{"formula": "KCdGeAs2", "sg": "P-1", "xc": "r2SCAN+rVV10", "me* [m_e]": 0.44}
{"formula": "Co2O3", "sg": "R-3c", "xc": "r2SCAN+U", "me* [m_e]": 2.40}
{"formula": "Mg3MnS4", "sg": "P2/c", "xc": "r2SCAN", "me* [m_e]": 2.40}
{"formula": "NaLiPb2Br6", "sg": "R3", "xc": "r2SCAN+rVV10", "me* [m_e]": 1.50}
{"formula": "C4H4N6S4Zn", "sg": "P2_12_12_1", "xc": "r2SCAN+rVV10", "me* [m_e]": 3.20}
{"formula": "RbNaYCl5", "sg": "C2/c", "xc": "r2SCAN+rVV10", "me* [m_e]": 2.10}
{"formula": "CuP15", "sg": "P-1", "xc": "r2SCAN+rVV10", "me* [m_e]": 1.10}
{"formula": "CdZrWO6", "sg": "P42nm", "xc": "r2SCAN", "me* [m_e]": 1.70}
{"formula": "SrSc2O4", "sg": "Fd-3m", "xc": "r2SCAN", "me* [m_e]": 0.95}
{"formula": "Tl2InBr5", "sg": "I4mm", "xc": "r2SCAN+rVV10", "me* [m_e]": 0.54}
{"formula": "C8H8Br2O", "sg": "P2_1", "xc": "r2SCAN+rVV10", "me* [m_e]": 5.30}
{"formula": "C13H22SSi2", "sg": "P-1", "xc": "r2SCAN+rVV10", "me* [m_e]": 3.90}
{"formula": "Ca4Al6O12Te", "sg": "I-43m", "xc": "r2SCAN", "me* [m_e]": 0.40}
{"formula": "C8H4N2O2", "sg": "P2_1/c", "xc": "r2SCAN+rVV10", "me* [m_e]": 11.00}
{"formula": "C4H20MnN4O18V6", "sg": "P-1", "xc": "r2SCAN+U+rVV10", "me* [m_e]": 3.00}
{"formula": "Rb2KTlCl6", "sg": "P2_1/c", "xc": "r2SCAN+rVV10", "me* [m_e]": 1.40}